DFT results

Q: What does rev-vdW-DF2 give for solid Os(C7H7O)(C5H5) (C7H7O has SMILES CC([O-])=C1C=CC=C1) (molecular crystal, space group P21/c, Z = 4 in the primitive cell, hypothetical structure based on the Ru analogue)?
A: The mean distance between bonded osmium and carbon atoms is 2.200 Å, the minimum intermolecular O–H distance is 2.34 Å, the minimum intermolecular C–H distance is 2.71 Å, the closest approach of hydrogen atoms in different molecules is 2.19 Å and the minimum intermolecular Os–C distance is 4.19 Å.

Q: What does r2SCAN+rVV10 give for barium-doped Hf0.5Zr0.5O2 in the polar Pca2_1 phase, Ba on 3.12% of cation sites with compensating V_O on 1.56% of O sites (film orientation (111), biaxial strain +2%, one Zr16Hf15BaO63 SQS, switching path: uniform, polar ↔ spacer layer swap) (remark: not checked against measurements; another path to the same state is lower)?
A: The polarization reversal barrier is 70.1 meV per formula unit.

Q: What does TASK give for V_O defect in the interface region of a-La2O3 on a-HfO2 (at a depth of 5.8 Å in amorphous La2O3 from interface 2, 4-fold coordinated by La) (remark: one site in one model; includes a wider rearrangement of the stack; not converged with the cell's size; the same calculation in HSE06 missed its lab check)?
A: The +1/0 trap level above the valence band edge of amorphous La2O3 is 3.75 eV.

Q: What does r2SCAN ΔSCF on r2SCAN+rVV10 geometries give for a C atom (in C4H10N; bonded to 2 H, N and C; one of 2 alike) of the adsorbed product of the step SiH2(NEt2)2 → SiH2(NEt2)* + NEt2* on pristine TiN (100) facet (θ = 0.86 nm⁻²) (remark: not checked against measurements; the program warned about the relaxation's electronic state; the product may have lower forms; the hole is probably overscreened in this small cell)?
A: The core-level C 1s binding-energy shift (relative to C bonded to 2 H, N and C in gaseous SiH2(NEt2)2, after adding the adsorbate-free surface's work function) is -2.12 eV and the final-state (screening) part of the C 1s shift (relative to C bonded to 2 H, N and C in gaseous SiH2(NEt2)2, after adding the adsorbate-free surface's work function) is -2.04 eV.

Task: estimate the DFT-HSE06 result for a complex of an aluminum-on-silicon substitution and the fluorine interstitial in 4H-silicon carbide (space group P63mc) (hexagonal Si site, spin moment 0 μB in charge state 0 and 1 μB in charge state -1, metastable in charge state 0) (remark: one charge is never the lowest (negative U); from an extrapolated curve; such values missed their lab check).
Answer: E_rel (q = -1, from the q = 0 geometry) 4.09 eV

Q: What does DFT-r2SCAN give for a complex of a beryllium-on-indium substitution and a silicon-on-indium substitution in ZB indium(III) phosphide (charge 0, Cs symmetry, local vibrational mode: the 12th highest of 12 found about its light atoms, in a phonon gap) (remark: further local modes may be missing; the cell may be too small)?
A: The fractional contribution of the defect's silicon atom to the kinetic energy of the mode is 0.27, the fraction of the mode's kinetic energy on a P atom 2.32 Å from the defect's Si atom (larger fraction of 2 such atoms) is 0.26, the kinetic energy fraction of the mode localized on the smaller contributor of the 2 P neighbors at 2.32 Å from the defect Si is 0.08, the kinetic energy distribution (KED) fraction for one phosphorus atom 2.34 Å from the defect's silicon is 0.06, the kinetic energy distribution (KED) fraction for one phosphorus atom 2.33 Å from the defect's silicon is 0.04 and the displacement angle θ relative to ⟨111⟩ (defect Si) is 10 °.

Task: estimate the HSE06+D3(BJ) result for an O vacancy with 2 H atoms added near the interface between amorphous SiO2 and monolayer MoS2 (1.8 Å from interface 1 on the amorphous SiO2 side) (remark: one site in one model; includes a wider rearrangement of the stack; the passivant doesn't stay bonded at the defect; not checked against measurements).
Answer: passivation energy gain relative to 2 free H atoms (positive = bound), for charge +2 both with and without the added atoms 3.33 eV

Q: What does r2SCAN with a full core hole give for an O atom (neighbours Ga at 1.89 Å (which has 4 O), Zn at 1.99 Å (4 O), Zn at 2.00 Å (4 O), Zn at 2.11 Å (4 O)) in Ga-Zn-O in the amorphous phase (Ga:Zn at. ratio 1:2) (melt-quench model no. 6, without defects, 1 eV smearing, energy calibration from the experimental ZnO peak position) (remark: such values missed their lab check; a learned potential made the glass)?
A: The O K-edge absorption onset at a cross section of 0.25 Mb is 532.57 eV, the E_centroid (O K-edge XAS, 528–548 eV) is 538.58 eV, the O K-edge XAS peak position (1st of 3 peaks) is 534.2 eV, the absorption peak position E_peak at the O K edge (peak 2 of 3) is 536.2 eV and the energy position of peak 3 of 3 in the O K-edge absorption spectrum is 546.1 eV.

Q: What does HSE06//r2SCAN+rVV10 give for the reaction O(g) → O(surface) on asymmetric-dimer Si0.5Ge0.5(100)-p(2×2) dosed from the pristine state to 0.8 adsorbed O per nm² (surface unit cell of 1.23 nm²) (remark: r2SCAN+rVV10 missed its lab check on metals; a rebuilt layer, which a real surface needn't reach; one random arrangement of the alloy)?
A: The average ΔE of reaction over the coverage range from zero to the present coverage is -6.37 eV.

Task: estimate the HSE06 on r2SCAN geometries result for ZnSe (F-43m) with Na on 3.12% of the Zn sites (6.9×10²⁰ cm⁻³) (periodic array of neutral dopants, at the undoped r2SCAN lattice, no spin-orbit coupling) (remark: not checked against measurements).
Answer: number of free holes per dopant atom 1 and theoretical Eg (undoped host) 2.381 eV

Q: What does DFT-PBEsol give for the band of the bend of CH bonded to two C and Ru (mixed with the C-C stretch of CH bonded to two C and Ru; the 2nd highest in wavenumber of 7 such; one mode per cell) at the reacting site after the step RuCp2 → C10H9Ru* + H* (RuCp2 dissociates at a C-H bond of a ring) on Ir(111), with a quarter layer of O in fcc hollows (2×2) (1.0 nm² supercell) (remark: not checked against measurements; the product may have lower forms)?
A: The integrated IR absorption intensity per cell, polarised along the surface normal is 0.0 km/mol.

Task: estimate the r2SCAN on HSE06 geometries result for a complex of an aluminum-on-hafnium substitution and a nitrogen-on-oxygen substitution in ordered Hf0.5Zr0.5O2 (space group Pc) (polar orthorhombic phase, Hf and Zr in alternate (001) planes, charge -1, spin 1/2, on the O site with 2 Hf and 1 Zr at a mean 2.11 Å, about C1 symmetry, nucleus: N with 1 Al at 1.97 Å, 1 Hf at 2.23 Å and 1 Zr at 2.25 Å, part of the defect and with the most spin) (remark: this charge is never the stable one).
Answer: ¹⁴N NQCC 5.62 MHz and local spin population from Voronoi analysis 0.854 electrons

Q: What does HSE06 on r2SCAN geometries give for an H atom (neighbours Zn at 1.64 Å (which has 3 O), In at 2.02 Å (4 O); nearest O at 2.71 and 2.77 Å) at interstitial H (charge -1; as H on metal; nearest metals Zn at 1.6 Å, In at 2.0 Å, In at 3.3 Å, In at 3.3 Å and Zn at 3.4 Å) in amorphous indium gallium zinc oxide with an atomic ratio of In:Ga:Zn = 5:1:6 (remark: such values missed their lab check, which had only other elements; a learned potential made the glass; usually not the lowest form at this charge)?
A: The ²H quadrupolar coupling constant (C_Q) is 0.046 MHz and the electric field gradient asymmetry parameter is 0.60.

Task: estimate the r2SCAN on HSE06 geometries result for F on O's site next to a vacancy of Mg in MgO (space group Fm-3m) (charge +1, spin 1, about Cs symmetry, nucleus: O with 6 Mg at 2.06 to 2.14 Å, 2.94 Å from the atom with the most spin, mean of 3 alike) (remark: HSE06, which gave the structure, may spread the hole too far; in a test radical the isotropic part was over 25% off the all-electron value).
Answer: ¹⁷O isotropic hyperfine coupling constant -1.95 MHz and electron–nuclear dipolar coupling constant T for ¹⁷O (A∥ = A_iso + 2T) -3.09 MHz

Task: estimate the rev-vdW-DF2//r2SCAN+rVV10 result for the etch step (*CH2)SiF(CH3)2 + H2O(g) → *CH3 + SiF(CH3)2(OH)(g) (H2O breaking the last Si-C back bond) on OH-terminated SiO2(101) (α-cristobalite, single silanols, 4.9 OH nm⁻²) (1.63 nm² supercell) (remark: r2SCAN+rVV10 missed its lab check on barriers).
Answer: activation energy Ea with respect to the adsorbed reactant state 2.09 eV, ΔE‡ measured from the separated reactants 1.51 eV and activation energy of the reverse reaction starting from the adsorbed products 2.70 eV

Q: What does ωB97M-V/SMD//B3LYP-D4 with no outer waters give for aqueous [TaO(C6H5O7)(OH)2]²⁻ (distorted octahedral, singlet, ligand bound by 1 alcohol O and 2 carboxyl O, protonated at carboxyl O; ligand, in any protonation state: citrate)?
A: The Wiberg bond order from Ta to the ligand's alcohol O is 0.58, the lowest Ta–O(carboxyl) Wiberg bond index is 0.28, the highest Ta–O(carboxyl) Wiberg bond order is 0.42, the tantalum–oxo Wiberg bond order (WBO) is 1.64, the minimum tantalum–hydroxide Wiberg bond index is 0.80 and the largest Ta–hydroxide Wiberg bond order is 0.81.